Formula & System & Method & Average nearest-neighbor distance [Å] & Thickness d from the bottommost to the topmost atom [Å] & d$_{NN}$ between a substituted site and the rest of the film [Å] \\
\hline
AgCl & thin (001)-oriented layer, about 8 Å thick, with Na for the outermost Ag & PBEsol & 2.716 & 5.614 & 2.709 \\